At the rev-vdW-DF2 level, Zn$_2$Sc$_2$S$_2$Se$_3$ (P$\bar{3}$m1) shows an orientationally averaged effective hole mass (harmonic average) of 0.634 mₑ.